Computed values

formula; symmetry; system; functional; result; measured
Ca2GeO4 (calcium orthogermanate); Pbam; -; DFT-r2SCAN; "volumetric mass density 4.362 g/cm^3; ⟨d_NN⟩ 2.026 Å; a 5.674 Å; unit cell dimension b 9.313 Å; unit-cell edge length c 3.123 Å; average of the 6 shortest interatomic distances from the Ge site 1.967 Å"; Ca2GeO4 (γ, olivine type, Pnma): density 3.53 g/cm³
Pb5C2Ge3; Cm; -; DFT-r2SCAN; "volumetric mass density 8.140 g/cm^3; ⟨d_NN⟩ 2.443 Å; a 14.02 Å; unit cell dimension b 4.142 Å; unit-cell edge length c 10.28 Å; conventional unit cell angle β 119.2 °"; -
Pb4CdSe5; I4/m; -; DFT-r2SCAN; "volumetric mass density 7.854 g/cm^3; ⟨d_NN⟩ 2.926 Å; a 9.598 Å; unit-cell edge length c 6.132 Å; Se–neighbour distance averaged over the 6 closest atoms 3.048 Å"; -
Cu3Au3Ga2; Fmmm; -; DFT-r2SCAN; "volumetric mass density 12.96 g/cm^3; ⟨d_NN⟩ 2.719 Å; a 7.394 Å; Cu–neighbour distance averaged over the 12 closest atoms 2.756 Å; Au–neighbour distance averaged over the 12 closest atoms 2.756 Å"; -
TiMoCAs; P63mc; -; DFT-r2SCAN; "volumetric mass density 7.265 g/cm^3; ⟨d_NN⟩ 2.266 Å; a 3.222 Å; unit-cell edge length c 11.73 Å; average of the 3 shortest interatomic distances from the Mo site 2.169 Å"; -
SrPdZn; P-6m2; -; DFT-r2SCAN; "volumetric mass density 5.990 g/cm^3; ⟨d_NN⟩ 2.797 Å; a 4.386 Å; unit-cell edge length c 4.317 Å; average of the 3 shortest interatomic distances from the Pd site 2.532 Å"; -
Hf2RuCu; Fm-3m; uniaxially strained by +0.8% along [110]; DFT-r2SCAN; "volumetric mass density 12.79 g/cm^3; ⟨d_NN⟩ 2.794 Å; d_min(Hf–first shell) 2.793 Å; longest Hf bond length in the first coordination shell 2.810 Å; mean lateral strain ε_lat -0.289 %"; -
Lu2Y2GaN5; R-3m; -; DFT-r2SCAN; "volumetric mass density 8.491 g/cm^3; ⟨d_NN⟩ 2.341 Å; a 3.350 Å; unit-cell edge length c 40.29 Å; average of the 6 shortest interatomic distances from the Y site 2.409 Å"; -
NaZnAs; P63mc; -; DFT-PBEsol; "volumetric mass density 4.805 g/cm^3; ⟨d_NN⟩ 2.649 Å; a 4.266 Å; unit-cell edge length c 7.161 Å; average of the 10 shortest interatomic distances from the As site 2.890 Å"; -
CsNaZnS2; I-4m2; -; DFT-r2SCAN; "volumetric mass density 3.682 g/cm^3; ⟨d_NN⟩ 2.768 Å; a 4.259 Å; unit-cell edge length c 14.19 Å; average of the 4 shortest interatomic distances from the Zn site 2.530 Å"; -
BaSr3O3; R3m; -; DFT-HSE06; "volumetric mass density 3.858 g/cm^3; ⟨d_NN⟩ 2.442 Å; a 8.216 Å; unit-cell edge length c 9.899 Å; Ba–neighbour distance averaged over the 3 closest atoms 2.548 Å; Sr–neighbour distance averaged over the 3 closest atoms 2.429 Å"; -
Zr4CuGa; I422; -; DFT-r2SCAN; "volumetric mass density 7.027 g/cm^3; ⟨d_NN⟩ 2.752 Å; a 6.894 Å; unit-cell edge length c 4.953 Å; average of the 2 shortest interatomic distances from the Cu site 2.477 Å"; -
LaCuIn; P63/mmc; -; DFT-PBEsol; "volumetric mass density 7.615 g/cm^3; ⟨d_NN⟩ 2.913 Å; a 4.742 Å; unit-cell edge length c 7.104 Å; average of the 14 shortest interatomic distances from the La site 3.305 Å"; -
CdZn2Te3; P31m; -; DFT-r2SCAN; "volumetric mass density 5.642 g/cm^3; ⟨d_NN⟩ 2.675 Å; a 7.646 Å; unit-cell edge length c 7.278 Å; average of the 4 shortest interatomic distances from the Te site 2.714 Å"; -
MgPb2SnS4; C2/m; -; DFT-PBEsol; "volumetric mass density 6.130 g/cm^3; ⟨d_NN⟩ 2.735 Å; a 13.43 Å; unit cell dimension b 4.013 Å; unit-cell edge length c 7.009 Å; conventional unit cell angle β 100.4 °"; -
Cs3RbC4N4; Fmm2; -; DFT-HSE06; "volumetric mass density 2.662 g/cm^3; ⟨d_NN⟩ 1.839 Å; a 9.536 Å; unit cell dimension b 13.78 Å; unit-cell edge length c 11.17 Å; Rb–neighbour distance averaged over the 8 closest atoms 3.274 Å"; -